Calculated properties

crystal & space group & case & functional & calculated band gap Eg [eV] \\
\hline
monoclinic benzene (C6H6) & P21/c & at 1 GPa & rMGGAC & 4.72 \\
C3H5N3O4 & Cc, No. 9 & at 1.5 gigapascals & HSE06+D3(BJ) & 5.06 \\